Simulation summary

PET-OMat-S (machine-learned potential) run on RbICl2 (rubidium dichloroiodide) in R-3m, no. 166 finished: bulk modulus = 9 GPa
HSE06 run on Hg2SiSeS3 in P1, no. 1 finished: volume = 24 Å³ per atom